Simulation summary

Formula & Space group & Functional & Remark & Result \\
\hline
Mn₂CoZn & P4₂/mnm & DFT-r2SCAN & - & largest atomic magnetic moment 3.48 μB; μ_0M_s 0.00 T; absolute DOS spin polarization at EF 0.00 %; FM stabilisation energy against the most favourable competing order -119 meV per magnetic atom \\
Ba₂HfIrO₆ & Fm-3m & DFT-r2SCAN & - & largest atomic magnetic moment 0.45 μB; μ_0M_s 0.09 T; absolute DOS spin polarization at EF 100 %; FM stabilisation energy against the most favourable competing order 28 meV per magnetic atom \\
Cu₄CrTiO₆ & Cm & r2SCAN+U & the magnetic order is undecided & largest atomic magnetic moment 2.39 μB; μ_0M_s 0.17 T; FM stabilisation energy against the most favourable competing order -33 meV per magnetic atom \\
CuGa2O4 & Imma & r2SCAN+U & the magnetic order is undecided & largest atomic magnetic moment 0.70 μB; μ_0M_s 0.05 T; FM stabilisation energy against the most favourable competing order -12 meV per magnetic atom \\